Computed values

ScAlN2 (C2/m), (010) surface, 4.5 Å film by SevenNet-0 (machine-learned potential) => surface formation energy 2.68 J/m2
HfZr (P-6m2), (11-20) surface, 16.1 Å film by SevenNet-0 (machine-learned potential) => surface formation energy 1.67 J/m2
(112̄0)-oriented PdAuAl₄ surface (R3̄m, No. 166), film 6.4 angstroms in thickness by DFT (PBE) => surface formation energy 1.20 J/m2
(0001)-oriented trigonal tellurium surface (P3₁21, No. 152), film 17.9 angstroms in thickness by PBEsol+D3(BJ) (remark: doubtful: it includes the strain energy of another functional's geometry) => surface formation energy 0.76 J/m2
(001)-oriented B1 baria surface, film 8.2 angstroms in thickness by rigid-ion Morse (force field) => surface formation energy 0.58 J/m2
CoTiO₃ (cobalt metatitanate) (R3̄, No. 148), (0001) slab, film 13.8 angstroms in thickness by DFT (PBEsol) => surface formation energy 0.90 J/m2
MgSiO₃ (magnesium metasilicate) (C2/m, No. 12), (001) slab, film 11.0 angstroms in thickness by revPBE (remark: doubtful: it includes the strain energy of another functional's geometry) => surface formation energy 1.53 J/m2
(010)-oriented NbV surface (Cmmm, No. 65), film 18.6 angstroms in thickness by DFT (PBEsol) (remark: doubtful: it includes the strain energy of another functional's geometry) => surface formation energy 2.45 J/m2
(111)-oriented Cu₃Pt surface (Pm3̄m, No. 221), film 4.2 angstroms in thickness by DFT (PBEsol) => surface formation energy 1.78 J/m2
(110)-oriented B1 cerium monosulfide surface, film 9.9 angstroms in thickness by revPBE (remark: doubtful: it includes the strain energy of another functional's geometry) => surface formation energy 1.07 J/m2
(112̄0)-oriented rhombohedral perovskite lanthanum gallium oxide surface, film 8.3 angstroms in thickness by PBEsol+D3 (remark: doubtful: it includes the strain energy of another functional's geometry) => surface formation energy 1.52 J/m2
TaNb2N3 (R32), (10-10) surface, 5.9 Å film by r2SCAN meta-GGA => surface formation energy 3.23 J/m2
(111)-oriented MoIr₃ surface (Pm3̄m, No. 221), film 8.9 angstroms in thickness by DFT (PBE) (remark: doubtful: it includes the strain energy of another functional's geometry) => surface formation energy 2.35 J/m2
(100)-oriented Cd₂Zn₃Se₄Te surface (Imm2, No. 44), film 8.5 angstroms in thickness by Stillinger-Weber (force field) => surface formation energy 0.78 J/m2
(100)-oriented Ga₄AlP₅ surface (I4̄m2, No. 119), film 7.7 angstroms in thickness by r2SCAN meta-GGA (remark: doubtful: it includes the strain energy of another functional's geometry) => surface formation energy 0.93 J/m2
(110)-oriented CsCl-type LiAg surface, film 9.0 angstroms in thickness by DFT (PBE) => surface formation energy 0.61 J/m2